Calculated properties

When an In atom (bonded to 5 O; 3.93 Å from the defect) at interstitial H (charge +1; as a hydroxyl; nearest metals Zn at 2.4 Å, In at 2.7 Å, In at 2.8 Å, In at 3.0 Å and In at 3.5 Å) in indium zinc oxide (amorphous, 5 In per 1 Zn) is calculated with r2SCAN meta-GGA (remark: such values missed their lab check, which had only other elements; a learned potential made the glass), the indium-115 quadrupolar coupling C_Q is 250 MHz and the quadrupolar asymmetry parameter ηQ is 0.75.
We ran r2SCAN with semicore states on an In atom (bonded to 6 O at 2.10 to 2.31 Å) in indium gallium oxide (amorphous, 2 In per 1 Ga) (quenched sample no. 8, free of defects) (remark: such values missed their lab check, which had only other elements; a learned potential made the glass) and found that its indium-115 quadrupolar coupling C_Q is -161 MHz.
When an In atom (bonded to 5 O; 3.14 Å from the defect) at interstitial H (charge +1; as a hydroxyl; nearest metals In at 2.6 Å, In at 2.7 Å, In at 3.0 Å, In at 3.1 Å and In at 3.1 Å) in indium zinc oxide (amorphous, 2 In per 1 Zn) is calculated with r2SCAN meta-GGA (remark: such values missed their lab check, which had only other elements; a learned potential made the glass; includes a lasting rearrangement of the glass), the indium-115 quadrupolar coupling C_Q is 384 MHz and the quadrupolar asymmetry parameter ηQ is 0.38.